First-principles data

With DFT-PBEsol, we obtain for CaCo2N2 in I4/mcm a computed band gap E_g of 0.00 eV.

With HISS, we obtain for a (10-11)-oriented surface of Sc6ReO12 in R-3 (11.7 Å thick) a computed band gap E_g of 2.70 eV.

With vdW-DF3-opt2, we obtain for Au3Sn4 in C2/m a computed band gap E_g of 0.00 eV.

Calculations on PdSiS3 in C2/m with DFT-HSE06 yield a computed band gap E_g of 2.35 eV.